CdO (0001) surface [P6₃/mmc], 9.5 Å thick layer; HSE06 hybrid DFT; surface energy: 0.49 J m-2 [experiment: CdO (Fm-3m): mean surface energy = 0.5 J/m² (rough surface enthalpy from heat of dissolution of powder, heat of solution calorimetry)]
double perovskite Ba₂CaReO₆ (100) surface [I4/m], 11.8 Å thick layer; r2SCAN meta-GGA; surface energy: 1.08 J m-2
Pt₄Pd₅Zn₄ (110) surface [I4/m], 20.5 Å thick layer; DFT (PBEsol); surface energy: 2.00 J m-2
Sr₂AgAl (010) surface [P2₁/m], 9.3 Å thick layer; HSE12s (remark: doubtful: it includes the strain energy of another functional's geometry); surface energy: 0.62 J m-2
ScAuGa (11-20) surface [P6₃/mmc], 6.6 Å thick layer; HSE06 hybrid DFT (remark: doubtful: it includes the strain energy of another functional's geometry); surface energy: 1.59 J m-2
CaAg2GeS4 [I222], (100) surface, 10.2 Å film; rev-vdW-DF2 (remark: doubtful: it includes the strain energy of another functional's geometry); surface energy: 0.39 J m-2
Li₃Tl₂Br₅ (010) surface [C2/m], 8.3 Å thick layer; r2SCAN meta-GGA; surface energy: 0.20 J m-2
Ti5CN4 [I4/mmm], (001) surface, 10.6 Å film; r2SCAN meta-GGA; surface energy: 1.58 J m-2